{"formula": "zinc chloride (ZnCl2)", "sg": "P3121", "xc": "r²SCAN+rVV10", "net magnetic moment μ [μ_B/atom]": 0.00}
{"formula": "ThMgNi2Bi2", "sg": "P-4m2", "xc": "r²SCAN+rVV10", "net magnetic moment μ [μ_B/atom]": 0.00}